First-principles data

Crystal & Space group & System & Theory & Result & measured \\
\hline
TlU3O9 & P6/mmm, no. 191 & - & HSE06 & theoretical band gap Eg 0.00 eV & - \\
Zr3Cd4 & I4/mmm & (107) surface, slab: large & RPBE & E_ads(F) from RPBE -2.287 eV & - \\
Ta6V7 & R-3m, no. 166 & - & BEEF-vdW & atomic volume 15.8 Å^3/atom & - \\
Ba6Ga5N(10-14) slab & R-3c, no. 167 & - & r2SCAN & surface formation energy 0.52 J m⁻² & - \\
Hf4TiN4 & I4/m, no. 87 & - & r2SCAN & formation energy -1.74 eV atom⁻¹ & - \\
Li3Mg5PbBi3 & R3m & (10-17) surface & r2SCAN & surface formation energy 0.48 J m⁻² & - \\
Li2BaSnS4 & I-42m, no. 121 & - & r²SCAN+rVV10 & shallow-donor binding energy in the hydrogenic effective-mass approximation 125.3 meV; orbit radius of a donor electron in the hydrogenic model 6.63 angstrom; static dielectric constant for point-charge screening 9.0 & - \\
ordered Mg0.5Hg0.5 & Pm-3m, no. 221 & - & r2SCAN & formation energy -0.23 eV atom⁻¹ & formation enthalpy -56.3 kJ/mol for MgHg (298 K, Knudsen effusion mass spectrometry) \\
Pt3Bi4Te2 & P31m, no. 157 & - & r²SCAN+rVV10 & magnetization M 0.00 μB/atom & - \\
AlGeO2(01-12) slab & R-3m, no. 166 & - & r2SCAN & surface formation energy 0.95 J m⁻² & - \\
alpha-Na2MgPb & - & - & optB86b-vdW & crystal density 4.04 g/cm^3; energy relative to competing phases -18 meV atom⁻¹; density of states at the Fermi level 0.05 per eV per atom & - \\
Heusler ScPt2Al & - & - & r2SCAN & magnetization M 0.00 μB/atom & - \\